Computed values

amorphous InGaZnO4 (cooled at 3 K/ps), Zn atom (bonded to 4 O and 1 H; to 4 O without the defect; 1.87 Å from the defect) at interstitial H (charge -1; as H on metal; nearest metals Zn at 1.7 Å, Zn at 1.9 Å, In at 2.2 Å, Ga at 2.7 Å and Ga at 3.1 Å) | LAK on r2SCAN geometries (remark: such values missed their lab check; a learned potential made the glass; usually not the lowest form at this charge; includes a lasting rearrangement of the glass) | ⁶⁷Zn C_Q -12.3 MHz